Simulation summary

At the r2SCAN meta-GGA level, chalcopyrite LiGaTe₂ [I4̄2d] shows an E_form of -0.74 eV atom⁻¹. According to r2SCAN meta-GGA, C2 Re3 W1 [P6̄m2] has a volume per atom of 11.7 Å3/atom. At the r2SCAN meta-GGA level, a (100) slab of Ge16 O47 Se1 Ti8 [P1] (remark: perhaps lowered by a distortion) shows a surface energy σ of 0.67 J/m². At the r2SCAN meta-GGA level, a (101) slab of Ba1 O9 Te3 [P2₁/m] (atoms: as cut) shows an ionisation potential from a semi-local functional of 2.70 eV and an electron affinity χ from a semilocal functional of 0.17 eV. At the r2SCAN meta-GGA level, Co4 Ni16 Os1 Pt19 [I4] shows a magnetization M of 0.78 Bohr magnetons per atom. According to r2SCAN+rVV10, Si1 Te3 Y1 [R3̄] has a magnetization M of 0.00 Bohr magnetons per atom. At the r2SCAN meta-GGA level, Au1 C18 Si17 Ta36 [P6̄m2] shows a crystallographic density Dx of 12.39 g cm⁻³, an energy above the convex hull of competing phases of 82 meV atom⁻¹, an energy of cohesion of 7.59 eV atom⁻¹ and a total density of states (TDOS) at EF of 0.29 per eV per atom. At the r2SCAN+rVV10 level, Ca2BiI [R-3m] shows a rigidity modulus of 16 GPa and a Young's modulus of elasticity of 41 GPa. According to r2SCAN meta-GGA, Al16 Cu1 Pd6 Sc6 [Immm] (remark: the magnetic order is undecided) has a magnetization M of 0.11 Bohr magnetons per atom. According to r2SCAN+rVV10, Al1 F7 S1 [P1̄] has a magnetization M of 0.00 Bohr magnetons per atom. At the the study of a defect in DD-RSH-CAM (with r2SCAN's lattice and size correction) level, interstitial H in LiMgCdAlO4 [Pc] shows a DD-RSH-CAM donor ionization energy of interstitial hydrogen (level below EC) of 0.60 eV, a DD-RSH-CAM acceptor transition level of the defect relative to the valence band maximum of 5.40 eV, a DD-RSH-CAM energy separation between the deepest defect level and the nearer of the VBM and CBM of 0.60 eV and a H⁺ interstitial formation energy for EF at the top of the valence band (DD-RSH-CAM, chemical potential set by H₂ gas) of -3.27 eV. At the r2SCAN meta-GGA level, CsCl-type CuBe shows a crystallographic density Dx of 6.31 g cm⁻³, an energy of cohesion of 3.96 eV atom⁻¹ and a total density of states (TDOS) at EF of 0.232 per eV per atom. At the r2SCAN meta-GGA level, La4 Ni13 [R3̄m] shows an E_form of -0.21 eV atom⁻¹. At the r2SCAN meta-GGA level, C2 Gd1 O4 Ti4 [Cmc2₁] (remark: the magnetic order is undecided) shows a magnetization M of 0.59 Bohr magnetons per atom. At the G₀W₀@r2SCAN (with r2SCAN's spin-orbit coupling added) level, Na1 Se2 Ta1 [P6̄m2] shows a calculated Eg^dir (G0W0+SOC) of 1.45 eV and a smallest vertical gap minus band gap by single-shot GW including spin-orbit effects of 0.67 eV. At the DD-r2SCANH with spin-orbit coupling level, Ba2 Nb1 O6 Zr1 [P6̄m2] shows an offset of the lowest direct gap above the band gap computed with DD-r²SCANH of 0.58 eV. According to r2SCAN meta-GGA, Pd16 Ta5 Ti7 [P4mm] has a rigidity modulus of 46 GPa and a Young's modulus of elasticity of 127 GPa. According to the study of doping limits (r2SCAN+rVV10, against HSE06's band edges), As1 Sb1 Se3 [P2₁/c] has an E_pin(p-type) − E_VBM of 0.07 eV and an upper limit of the Fermi level under n-type doping, measured down from the CBM of 0.33 eV. At the HSEsol level, Ba4Ga2TiTeO12 [R-3m] shows an E_form of -2.54 eV atom⁻¹. According to r2SCAN meta-GGA, Ag1 La11 Nb4 O28 [P1] has an E_form of -3.35 eV atom⁻¹. According to r2SCAN meta-GGA, Ag4 Cr1 F7 [P2₁] (remark: the magnetic order is undecided) has a magnetization M of 0.25 Bohr magnetons per atom. At the r2SCAN meta-GGA level, Ac1 As2 Ni2 [I4/mmm] shows a volume per atom of 18.7 Å3/atom. At the BEEF-vdW level, Zr₂AlN MAX phase (compare: mixture) shows an E_f (BEEF-vdW) of -1.056 eV atom⁻¹, a formation energy uncertainty from the BEEF-vdW ensemble of 0.131 eV atom⁻¹, a spread in the energy relative to the mixture of competing phases of 32 meV atom⁻¹ and an ensemble probability of stability against decomposition into its competing phases of 11 %. At the r2SCAN meta-GGA level, Ta4Rh9Pt7 [Pmm2] shows an E_form of -0.60 eV atom⁻¹.